Computed values

Crystal  Symmetry  Case  Functional  Remark  Result
hydroxylated (101) face of α-cristobalite SiO$_2$ with 4.9 OH nm⁻² present as single silanols  -  band of the O-H stretch of OH bonded to Hf and Si (one mode per cell) at the reacting site before the step Hf-O-H* + ZrCl4 → Hf-O-ZrCl3* + HCl (earlier: HfCl4 binds at O-H and loses Cl as HCl, then H2O replaces the grafted group's Cl with OH, releasing HCl (three times)), cell area 1.6 nm²  r²SCAN+rVV10  not checked against measurements  infrared intensity (per cell, field normal to the surface) 14 km/mol
gas-phase electron–HfCl$_4$(NH$_3$) collision process yielding the HfCl$_3$(NH$_3$)⁺ fragment ion, a neutral Cl atom and 2 free electrons  -  -  CCSD(T)//ωB97X-D3(BJ)  not checked against measurements  thermochemical threshold energy at 0 K 11.04 eV
isolated neutral Ni–Tl diatomic system  -  lowest state found, E(AB) − E(A) − E(B)  scalar-relativistic MP2  not checked against measurements; lacks spin-orbit coupling, which matters here; less sure, as one determinant describes the pair poorly  interaction energy (1.5 Å apart) 19.68 eV
bare RuAl(110)  -  C atom (in C4H10AlO; bonded to 3 H and C; one of 2 alike) of reacted AlMe2(OiPr) (split into C4H10AlO (on Al and Ru) and CH3 (on Ru)), coverage 1.00 per nm²  PBEsol ΔSCF on r²SCAN+rVV10 geometries  not checked against measurements; other products may be lower  core-level C 1s binding-energy shift (relative to C bonded to 3 H and C in gaseous AlMe2(OiPr), after adding the adsorbate-free surface's work function) -0.88 eV
fluorinated (111)-oriented bixbyite Y$_2$O$_3$ surface with 3.1 μ-F per nm²  -  surface Y atom (bonded to 5 O and F; 1.2 Å below the surface's top heavy atom; one of 7 alike)  r²SCAN+rVV10  -  shortest bond length Y-O 2.21 Å; longest bond length Y-O 2.34 Å; bond length Y-F 2.39 Å
free-standing ZrO$_2$ slab (parent phase: monoclinic P21/c, orientation: (101), cation layers: 8)  -  clean slab  r²SCAN+rVV10  not checked against measurements  mean cation Bader charge in cation layer 1 (counted from the surface, mean of both faces) 2.57 e; mean cation Bader charge in cation layer 2 (counted from the surface, mean of both faces) 2.66 e; mean cation Bader charge in cation layer 3 (counted from the surface, mean of both faces) 2.67 e; mean cation Bader charge in cation layer 4 (counted from the surface, mean of both faces) 2.67 e
alpha-Al$_2$O$_3$  R-3c  Si on the Al site, under the most favourable growth conditions for the dopant, Δμ_Si = 0 eV and Δμ_Al = -1.44 eV relative to the elemental phases  r²SCAN with HSE06 band edges  not checked against measurements  formation energy with Fermi level at valence band top (charge +1) -3.43 eV; formation energy with Fermi level at valence band top (charge -1) 11.27 eV; formation energy with Fermi level in mid gap 0.62 eV
dissociative attachment process e + RuCl(NH₂) → Cl⁻ + Ru(NH₂) in the gas phase  -  -  CCSD(T)//ωB97X-D3(BJ)  not checked against measurements  thermochemical threshold energy at 0 K 0.66 eV